Simulation summary

fourth intermediate in the aqueous cleavage of the Si-N bond of Si(NH2)2(OH)-NHSiH3 (a cluster model of silicon nitride) by water, 4 further explicit waters, in pure water, associative path; at this point: adduct
functional: ωB97M-V/SMD//B3LYP-D4
Wiberg index of the scissile Si–N bond to the leaving group: 0.37
intrinsic atomic orbital (IAO) charge on the Si center: 1.76 e
IAO atomic charge on the departing N atom: -0.94 e

wet-etch intermediate for aqueous cleavage of the Si-N bond in Si(CH₃)₂(NH₂)-NHSiH₃, a cluster model of SiCN, by water, 3 further explicit waters, in pure water, associative path; at this point: adduct
functional: ωB97M-V/SMD//B3LYP-D4
Wiberg index of the scissile Si–N bond to the leaving group: 0.74
intrinsic atomic orbital (IAO) charge on the Si center: 1.60 e
IAO atomic charge on the departing N atom: -1.15 e
Si–O Wiberg index for the newly created bond: 0.57

fourth transition state in the aqueous cleavage of the Si-N bond of Si(NH2)3-N(SiH3)2 (a cluster model of silicon nitride) by water (helped by acetic acid), 3 further explicit waters, etchant at 1 mol/L, associative path; at this point: Si-N breaks
functional: ωB97M-V/SMD//B3LYP-D4
Wiberg index of the scissile Si–N bond to the leaving group: 0.20
intrinsic atomic orbital (IAO) charge on the Si center: 1.75 e
IAO atomic charge on the departing N atom: -1.15 e

third transition state for Si–N bond cleavage by aqueous HF₂⁻ in the silicon nitride cluster model Si(OH)₃-NHSiH₃, 1 further explicit water, etchant at 1 mol/L, associative path; at this point: Si-N breaks
functional: ωB97M-V/SMD//B3LYP-D4
Wiberg index of the scissile Si–N bond to the leaving group: 0.22
intrinsic atomic orbital (IAO) charge on the Si center: 1.93 e
IAO atomic charge on the departing N atom: -0.98 e